First-principles data

Within r2SCAN meta-GGA, CaPdGe (space group P-62m) is found to have a product of resistivity and electron mean free path along the least favourable axis of 20.3 ×10⁻¹⁶ Ω m².
Within r2SCAN meta-GGA, In2MgLa9 (space group P4/mmm, No. 123) is found to have a product of resistivity and electron mean free path along the least favourable axis of 23.7 ×10⁻¹⁶ Ω m² and a spin polarization of the current of 2 %.
Within r2SCAN meta-GGA, Zn3Lu (space group Pnma, No. 62) is found to have a product of resistivity and electron mean free path along the least favourable axis of 24.9 ×10⁻¹⁶ Ω m².
Within r2SCAN meta-GGA, GaPdZr2 (space group Amm2, No. 38) is found to have a product of resistivity and electron mean free path along the least favourable axis of 20.4 ×10⁻¹⁶ Ω m² and a spin polarization of the current of 11 %.
La2Au5Zn3 (space group Ibam) was studied in r2SCAN meta-GGA, where its product of resistivity and electron mean free path along the least favourable axis equals 20.5 ×10⁻¹⁶ Ω m².
Within r2SCAN meta-GGA, Zr5As3S (space group P63/mcm, No. 193) is found to have a product of resistivity and electron mean free path along the least favourable axis of 28.1 ×10⁻¹⁶ Ω m².
Within r2SCAN meta-GGA, ZnAu12Cu3 (space group P4/mmm, No. 123) is found to have a product of resistivity and electron mean free path along the least favourable axis of 11.1 ×10⁻¹⁶ Ω m².
Within r2SCAN meta-GGA, Au3La5 (space group C2/m, No. 12) is found to have a product of resistivity and electron mean free path along the least favourable axis of 35.0 ×10⁻¹⁶ Ω m² and a spin polarization of the current of -6 %.
NiCoV (space group Cmcm, No. 63) was studied in r2SCAN meta-GGA, where its product of resistivity and electron mean free path along the least favourable axis equals 105 ×10⁻¹⁶ Ω m².
ZnTiHf2 (space group P4/mmm, No. 123) was studied in r2SCAN meta-GGA, where its product of resistivity and electron mean free path along the least favourable axis equals 17.8 ×10⁻¹⁶ Ω m².
Mn5FeCo4 (space group P4/mmm) was studied in r2SCAN meta-GGA, where its product of resistivity and electron mean free path along the least favourable axis equals 22.9 ×10⁻¹⁶ Ω m² and its spin polarization of the current equals 39 %.
Within r2SCAN meta-GGA, FeCeSi (space group P4/nmm, No. 129) is found to have a product of resistivity and electron mean free path along the least favourable axis of 76.4 ×10⁻¹⁶ Ω m².